β-Si3N4(0001) functionalized with Si-H (6.0 nm⁻²) and NH (6.0 nm⁻²), HfCl4 adsorbed, 1.50 nm² of surface per supercell by transition-state theory on rev-vdW-DF2//r²SCAN+rVV10 (remark: not checked against measurements) => k_B T² d ln k_des/dT for molecular desorption at 250 °C 0.46 eV, common logarithm of k_des in s⁻¹ for the molecularly adsorbed species leaving intact at 150 °C 10.8, common logarithm of k_des in s⁻¹ for the molecularly adsorbed species leaving intact at 250 °C 11.9, common logarithm of k_des in s⁻¹ for the molecularly adsorbed species leaving intact at 350 °C 12.6, common logarithm of k_des in s⁻¹ for the molecularly adsorbed species leaving intact at 450 °C 13.1
Si (Fd-3m), under a constant hydrostatic pressure of 8 GPa, in shear on (111) along [11-2], other stresses relaxed, stress and strain counted from the hydrostatic state by RPBE (remark: not checked against measurements) => τ_ideal (true shear stress, first peak) 6.40 GPa, γ_eng at τ_peak 24.5 %
aqueous equilibrium [Cu(C3H2O4)(H2O)2]⁻ ⇌ [Cu(C3H2O4)(OH)]²⁻ + H2O + H⁺, ligand, in any protonation state: malonate by ωB97M-V/SMD//B3LYP-D4 with no outer waters and a literature proton hydration energy (remark: this method missed its lab check; the method's mean absolute error on like measurements is 4.1 log units) => acid ionization constant (pK_a) at 25 °C 8.8, standard Gibbs energy of reaction (Δ_rG°) at 25 °C 50.4 kJ mol⁻¹
amorphous InGaZnO4 quenched at 3 K/ps, O atom (bonded to 1 Ga and 2 Zn; to 1 In, 1 Ga and 2 Zn without the defect; 2.63 Å from the defect) at an O vacancy (charge 0; the missing O was bonded to 1 Ga and 2 Zn; nearest metals Zn at 1.5 Å, Ga at 1.7 Å, Zn at 1.9 Å, Zn at 3.2 Å and Zn at 3.5 Å) by HSE06 on r²SCAN geometries (remark: such values missed their lab check; a learned potential made the glass) => ¹⁷O quadrupole coupling constant (C_Q) 3.81 MHz
L12 ScGa3 (Pm-3m), averaged over orientations, single crystal with fully diffuse surfaces by PBEsol + a Boltzmann size-effect model (remark: not checked against measurements; its bulk resistivity comes from a calculation that missed its lab check) => 295 K resistivity of a square nanowire, 5 nm × 5 nm cross-section 30.0 μΩ-cm, 295 K resistivity of a square nanowire, 10 nm × 10 nm cross-section 20.8 μΩ-cm, 295 K resistivity of a square nanowire, 20 nm × 20 nm cross-section 16.2 μΩ-cm, 295 K resistivity of a square nanowire, 50 nm × 50 nm cross-section 13.5 μΩ-cm
reaction GaBr3(CO)(g) + e⁻ → GaBr3⁻(g) + CO⁺(g) + e⁻ by B2GP-PLYP-D3(BJ)//ωB97X-D3(BJ) (remark: not checked against measurements) => reaction threshold energy from thermochemistry at 0 K 12.34 eV
bare W(110) versus amorphous SiO2 with 4.1 OH per nm², initial uptake of bis(cyclopentadienyl)dimethylhafnium after the inhibitor acetylacetone (enol) (100 Pa; a layer with a one-molecule gap in each cell wherever it stays), precursor at 10 Pa by transition-state theory on optB88-vdW//r²SCAN+rVV10 (no better than guessing on published processes) (remark: r2SCAN+rVV10 missed its lab check on sticking probabilities; first steps on ideal surfaces, not a film's selectivity; one patch of a glass that a learned potential made; the slab has a lower form; this approach missed its lab check on selectivity; uptake on W(110) is rough) => log10[uptake rate on W(110) / uptake rate on SiO2] at 150 °C 0.0
reactant complex of the gas-phase ligand exchange Nb(N(CH3)2)5 + AlH3 → NbH(N(CH3)2)4 + AlH2(N(CH3)2), 2S+1 = 1 by ωB97M-V//ωB97X-D3(BJ) (remark: not checked against measurements) => ΔH(298 K) relative to separated reactants -115.7 kJ mol⁻¹
[1-210]-tilt (10-15) symmetric grain boundary in hexagonal close-packed ruthenium by r²SCAN (remark: not checked against measurements) => W_sep 4.60 J m⁻²
amorphous TiO2 with 4.1 OH/nm², reaction O-H* + MoO2(acac)2 → O-MoO(OH)(acac)2* (MoO2(acac)2 = bis(acetylacetonato)dioxomolybdenum), 1.46 nm² surface unit cell, gas-phase pressure of 10 Pa by transition-state theory on rev-vdW-DF2//r²SCAN+rVV10 (remark: this method missed its lab check on sticking probabilities; a higher saddle may lie on the way; a lower path may exist; a lower, reacted state exists; one patch of a glass that a learned potential made; the product can fall back, so it assumes a further step that takes 1 s; with estimated vibrations) => log10 of the net rate per site in s⁻¹ at 150 °C, for this reaction in the absence of competing ones -7.9, log10 of the net rate per site in s⁻¹ at 250 °C, for this reaction in the absence of competing ones -9.3, log10 of the net rate per site in s⁻¹ at 350 °C, for this reaction in the absence of competing ones -10.7, log10 of the net rate per site in s⁻¹ at 450 °C, for this reaction in the absence of competing ones -11.6
Bi-doped rutile TiO2 with 2 Bi replacing Ti and 1 O vacancy per 12 formula units, lowest arrangement found, stress-free, space group Pm, the ideal rutile cell's axes a ≤ b, single domain at 0 K and fixed strain by GGA-PBEsol (remark: the same calculation in r2SCAN+rVV10 missed its lab check; the rutile cell is partly reconstructed; the rutile cell can't hold a distortion that may lower it; functionals disagree on whether it's polar; the cell is polar, so this may be a frozen ferroelectric's response; undoped rutile TiO2 comes out much too soft) => b-axis relative permittivity between −1 and +1 MV/cm 47.4, field-induced polarization at 1 MV/cm along the b axis, for the stiffer field polarity 4.09 μC/cm2, volumetric capacitive energy density at 1 MV cm⁻¹ along b, for the field sign giving the smaller induced polarization 2.03 J/cm³, b-axis polarisation at 1 MV/cm relative to zero field (softer sense) 4.13 μC/cm2, energy storage density at 1 MV/cm along b, in the softer direction 2.06 J/cm³
4H-SiC (P63mc), interstitial Si, 4H polytype, charge +2, atom: Si with 4 C at 1.82 to 2.00 Å and 1 Si at 2.36 Å, bonded to the defect's own Si by r²SCAN ΔSCF (remark: such values missed their lab check; the frozen core may make Si's shifts 10 to 20% too large) => Si 2p BE shift referenced to the same crystallographic site in the pristine host 1.51 eV, Si 2p core-level shift with respect to the site-averaged pristine bulk value 1.49 eV, initial-state contribution to the Si 2p core-level shift relative to the same site in the perfect crystal 1.59 eV, final-state term of the Si 2p CLS (referenced to the equivalent site in the defect-free bulk) -0.08 eV
gaseous GeF4(OH2), name: aquatetrafluorogermanium by ωB97M-V without VV10//ωB97X-D3(BJ) (remark: not checked against measurements) => mean electronic polarisability at zero frequency 5.44 Å^3
the gas-phase dissociation OsF3 → OsF2 + F by r²SCAN-D4//ωB97X-D3(BJ) (remark: not checked against measurements) => BDE(0 K) 4.14 eV
the aqueous equilibrium [Al(H2O)6]³⁺ + C6H8N3O2⁻ ⇌ [Al(C6H8N3O2)(H2O)3]²⁺ + 3 H2O, ligand, in any protonation state: L-histidinate by ωB97M-V/SMD//B3LYP-D4 with no outer waters (remark: this method missed its lab check; the method's mean absolute error on like measurements is 8.1 log units) => common logarithm of the equilibrium binding constant at 25 °C 26.2, standard Gibbs energy of reaction (Δ_rG°) at 25 °C -149.6 kJ mol⁻¹
the gas-phase dissociation Rh(OAc)2 → Rh(OAc) + OAc by PBE0-D3(BJ)//ωB97X-D3(BJ) (remark: not checked against measurements) => BDE(0 K) 3.91 eV
HfO2 (amorphous) on WS2 (monolayer), O atom (bonded to 3 Hf at 2.00 to 2.11 Å; 3.8 Å from the defect's centre; 4.4 Å into the amorphous HfO2 from the interface) at an O dangling bond (backed by three Hf) (charge -1; 2.0 Å into the amorphous HfO2 from the interface) in a stack by PBEsol ΔSCF on HSE06+D3(BJ) geometries (remark: atoms' shifts narrowly missed their lab check; one small model of the interface) => O 1s CLS vs. mean BE inside defect-free a-HfO2 -0.12 eV, O 1s core-level shift in the initial-state approximation, relative to the average for atoms inside the amorphous HfO2 in the absence of the defect -0.15 eV, final-state shift ΔE_FS(O 1s) vs. the mean line inside a-HfO2 without the defect 0.03 eV
tetragonal (P42/nmc) phase of ZrO2 doped with Sr on 3.12% of cation sites, with 1.56% of the O sites vacant for charge compensation, epitaxial constraint: polar phase (001), biaxial strain 0%, orientation of lowest energy for this phase, 1 SQS, Zr31SrO63 by r²SCAN (remark: the same calculation in r2SCAN+rVV10 missed its lab check; the tetragonal cell is distorted, and is tetragonal only on average; functionals disagree widely) => one third of the trace of the static dielectric tensor at fixed strain 35.6, zero-frequency out-of-plane permittivity, strain-clamped, with in-plane fourfold axis 45.7, minimum principal static dielectric constant (clamped, constant strain) 19.7, intermediate principal static dielectric constant at constant strain 40.8, maximum principal static dielectric constant, strain-clamped 46.3
tantalum cluster (n = 6) on a bare TiN(100) substrate, unreacted adsorbed state by GGA-PBEsol (remark: the same calculation in r2SCAN+rVV10 missed its lab check; a larger cell may hold a lower, longer shape) => energy of the heaped or upright form less the flat-lying form 1.44 eV
bare TiSi2 (C54) (001), MoO2Cl2 adsorbed on a full inhibitor layer of butanal (bound by butanal → C4H7O* + H*; 3.8 per nm²), 1.57 nm² of surface per supercell by transition-state theory on r²SCAN+rVV10 (remark: not checked against measurements; other bonds change too; the reference layer relaxed to a lower form; the slab has a lower form; with estimated vibrations) => k_B T² d ln k_des/dT for molecular desorption at 400 °C 1.90 eV, base-10 logarithm of the Arrhenius A factor for non-dissociative desorption in s⁻¹ at 400 °C 17.9, common logarithm of k_des in s⁻¹ for the molecularly adsorbed species leaving intact at 250 °C -0.4, common logarithm of k_des in s⁻¹ for the molecularly adsorbed species leaving intact at 400 °C 3.7, common logarithm of k_des in s⁻¹ for the molecularly adsorbed species leaving intact at 550 °C 6.3
isolated system of one neutral scandium atom and one neutral tin atom, energy: CM frame, scattering: classical, potential: repulsive part, state: lowest found by scalar-relativistic MP2 (remark: not checked against measurements) => transport cross section at 100 eV 4.65 Å², transport cross section at 300 eV 2.76 Å², transport cross section at 1000 eV 1.43 Å², transport cross section at 3000 eV 0.723 Å²
the reaction SiH(CH3)2* → Si(CH3)2* + H* on Mo(110) by RPBE//rev-vdW-DF2 (remark: not checked against measurements) => reaction energy for separately adsorbed reactants and products -0.11 eV
an isolated pair of neutral Zn and Pb atoms, lowest electronic state found, spin-unrestricted by scalar-relativistic r²SCAN => number of excess majority-spin electrons at a distance of 1 Å 2, number of excess majority-spin electrons at a distance of 1.1 Å 2, number of excess majority-spin electrons at a distance of 1.2 Å 2, number of excess majority-spin electrons at a distance of 1.3 Å 2, number of excess majority-spin electrons at a distance of 1.4 Å 2, number of excess majority-spin electrons at a distance of 1.5 Å 2
the gas-phase reaction [VMe4]2 → 2 VMe4 by PBE0-D3(BJ) (remark: not checked against measurements; a ground state's spin is unsure; the dimer is a loose pair) => Δ_dissH(298 K) 10.1 kJ mol⁻¹, molar reaction entropy Δ_rS_m at 298 K and 1 bar 157 J/(mol K)